DFT results

Task: estimate the HSE06 result for Na6NI3 [Fm-3m].
Answer: calculated bandgap 1.4 eV

Task: estimate the HSEsol result for HfSnTe4 [P-3m1].
Answer: calculated bandgap 0.0 eV